Calculated properties

the reaction O2* → 2 O* on Ru(10-15) precovered with 0.6 cymene per nm², 1.69 nm² cell, cymene: p-cymene by rev-vdW-DF2 (remark: the search may have missed a lower arrangement of the layer) -> O-O distance in the transition state (breaking bond) 1.53 Å, magnitude of the transition state's imaginary frequency (rigid slab) 357 cm-1, net Bader charge on the adsorbate in the transition state -0.90 e, zero-point correction to the forward barrier -0.03 eV